Q³ α-cristobalite SiO2(101) surface (4.9 SiOH nm⁻²), loss peak (mostly the O-H stretch of weakly hydrogen-bonded OH bonded to Si) in the infrared difference spectrum (after less before, reacting groups only, field normal to the surface, 20 cm-1 line width) of the step O-SiMe3* + Al2Me6 → O-Al2Me5* + SiMe4 (earlier: SiMe3(NMe2) binds at O-H and loses NMe2 as HNMe2), 1.6 nm² supercell | r2SCAN+rVV10 (remark: not checked against measurements; the product may have lower forms) | decrease in IR intensity per cell (single-line equivalent, matched by peak height) 37 km/mol
Mo(110) with no preadsorbed species, loss peak (mostly the umbrella of CH3 bonded to three Mo) in the infrared difference spectrum (after less before, reacting groups only, field normal to the surface, 20 cm-1 line width) of the step Me* + H* → CH4 (earlier: CH4 dissociates at a bond to H), 1.1 nm² supercell | r2SCAN+rVV10 (remark: not checked against measurements; the product may have lower forms) | decrease in IR intensity per cell (single-line equivalent, matched by peak height) 20 km/mol